Simulation summary

monoclinic HfO2, oxygen-site bromine, 3-coordinate O site, mean O–Hf bond length 2.08 Å, spin-only moments 0 μB (charge +3) and 1 μB (charge +2) by DD-r²SCAN (remark: it has rearranged away from the named sites; a lower electronic state was found; one charge is never the lowest (negative U); such values missed their lab check) => vertical emission energy if radiative (electron capture at charge +3) 2.05 eV
amorphous SiO2 with 4.1 OH groups/nm², Hf atom (bonded to 4 I, and to 2 O of the surface) of intact adsorbed HfI4, at a coverage of 0.69/nm² by r²SCAN ΔSCF on r²SCAN+rVV10 geometries (remark: not checked against measurements; one small patch, and a learned potential made the glass; the surface is metastable, as it has a lower form; less sure for a transition metal in a compound) => core-level Hf 4f7/2 binding-energy shift (relative to Hf bonded to 4 I in gaseous HfI4) -0.95 eV, initial-state part of the Hf 4f7/2 shift (relative to Hf bonded to 4 I in gaseous HfI4) -0.38 eV, final-state (screening) part of the Hf 4f7/2 shift (relative to Hf bonded to 4 I in gaseous HfI4) -0.57 eV
bare C54-TiSi2(001), C atom (bonded to 3 H and N; one of 6 alike) of intact adsorbed HfCp(NMe2)3, coverage 0.64 per nm² by r²SCAN ΔSCF on r²SCAN+rVV10 geometries (remark: not checked against measurements; the thin slab distorts; the surface is metastable, as it has a lower form; partly dissociated, with a bond stretched by over 18%) => initial-state part of the C 1s shift (relative to C bonded to 3 H and N in gaseous HfCp(NMe2)3, after adding the adsorbate-free surface's work function) 0.54 eV
Mg2Cu (space group Fddd), r2SCAN structure, axes a < b < c by r²SCAN => mean Fermi velocity 9.37 ×10⁵ m/s
Mn at the Σ5 (001) twist GB in fcc Cu, one solute per 0.64 nm² of boundary area by r²SCAN (remark: only its sign was checked against measurements) => Rice-Wang change in the work of separation per solute atom (negative if embrittling) (solute at its most stable site on either fracture surface) 0.07 eV, change in the work of separation per area (solute at its most stable site on either fracture surface) 0.02 J/m²
bare (0001) face of ruthenium, reaction Ru(tmm)(CO)3 → Ru(tmm)(CO)2* + CO* (Ru(tmm)(CO)3 = tricarbonyl(trimethylenemethane)ruthenium) at a full inhibitor layer of 3-hexyne (bound by hexyne → C6H9* + ½ H2; 3.2 per nm²), surface cell area 1.57 nm² by r²SCAN+rVV10 (remark: not checked against measurements) => transition-state energy (relative to the separated reactants) 1.54 eV, activation barrier (from the adsorbed state) 1.99 eV, shift of the transition-state energy by the inhibitor (inhibited less uninhibited surface, each at its best site) 5.48 eV, reaction energy (from the separated reactants to the adsorbed products) -0.48 eV
Al cluster of 2 atoms on the Si(111) surface, each top Si site bearing a single CH3, adsorbed without reacting with the surface by r²SCAN+rVV10 (remark: this method missed its lab check) => energy of the heaped or upright form less the flat-lying form 0.15 eV
amorphous Al2O3 with 7.2 OH per nm², reaction [C4H10O3P]* + Mo(cht)(CO)3 → [C4H10O3P]Mo(cht)(CO)2* + CO (Mo(cht)(CO)3 = tricarbonyl(cycloheptatriene)molybdenum) at a full inhibitor layer of butylphosphonic acid (bound by BuPO3H2 + OH* → PC4H10O3* + H2O; 5.4 per nm²), less one molecule per cell,, 1.11 nm² cell by ωB97M-V//r²SCAN+rVV10 (remark: not checked against measurements; one patch of a glass that a learned potential made; the reference layer relaxed to a lower form; the separated products may be too high; the slab has a lower form) => reaction energy (from the separated reactants to the separated products) 1.42 eV
polar orthorhombic (Pca21) HfO2 with uncompensated vacancies on 1.56% of the O sites, (111) film at +2% biaxial strain, Hf32O63 cell, uniform polarization reversal with the polar and spacer layers swapping roles by r²SCAN (remark: not checked against measurements; another path to the same state is lower) => switching barrier 51.6 meV per formula unit
a-InGaZnO4 obtained at a quenching rate of 3 K ps⁻¹, 11 O atoms (those within 4 Å of the defect) at an O vacancy (charge 0; the missing O was bonded to 3 In and 1 Zn; nearest metals In at 1.4 Å, In at 2.0 Å, In at 2.7 Å, Zn at 2.7 Å and Ga at 3.1 Å) by r²SCAN (remark: not checked against measurements; a learned potential made the glass; it may ionize in a larger cell) => mean initial-state O 1s binding-energy shift (relative to the same atoms without the defect) 0.10 eV
the reaction CH3CH* → CH2CH* + H* on Ir(111) by rev-vdW-DF2 => C-H distance in the transition state (breaking bond) 1.50 Å, magnitude of the transition state's imaginary frequency (rigid slab) 725 cm-1, net Bader charge on the adsorbate in the transition state -0.10 e, zero-point correction to the forward barrier -0.11 eV
the reaction Cu(hfac)2* → Cu(hfac)* + hfac* on Al-terminated θ-CuAl2(001) precovered with 15.9 Al per nm², 1.83 nm² cell, hfac: hexafluoroacetylacetonate by harmonic transition-state theory on rev-vdW-DF2 (remark: this method missed its lab check on clean surfaces' barriers; it may split as it lands; may be too fast, as any rise to the separated fragments isn't counted) => log10 of the forward rate constant in s⁻¹ (200 °C) 11.5, log10 of the forward rate constant in s⁻¹ (300 °C) 11.6, log10 of the forward rate constant in s⁻¹ (400 °C) 11.7
reaction Co(acac)2(g) + SiCl4(g) + 3 H2(g) → CoSi(s) + 2 CH2CCHCCH(g) + 4 HCl(g) + 4 H2O(g), acac: acetylacetonate by r²SCAN+rVV10//rev-vdW-DF2 (remark: this method missed its lab check, putting depositions too far uphill) => electronic reaction energy 10.42 eV, reaction free energy with each gas at 1 bar (200 °C) 5.89 eV, reaction free energy with each gas at 1 bar (300 °C) 4.99 eV, reaction free energy with each gas at 1 bar (400 °C) 4.10 eV
gaseous InBr3(CO), name: tribromo(carbonyl)indium by ωB97X-D3(BJ) => zero-point energy 0.246 eV, lowest harmonic wavenumber 34 cm-1, highest harmonic wavenumber 2303 cm-1
deprotonation of aqueous [Ga(C3H4N2)(H2O)5]³⁺ to give [Ga(C3H4N2)(OH)(H2O)4]²⁺ and H⁺, ligand, in any protonation state: pyrazole by PBE0-D3(BJ)/SMD//B3LYP-D4 with 12 explicit outer waters (remark: the same calculation in ωB97M-V/SMD missed its lab check; the method's mean absolute error on like measurements is 2.2 log units) => pKa at 25 °C 1.2
gaseous VO(OMe)⁻, quartet, anion of: methoxooxovanadium by ωB97X-D3(BJ) => shortest V-O distance (center to ligand) 1.642 Å, longest V-O distance (center to ligand) 1.885 Å, O-V-O angle 143 degrees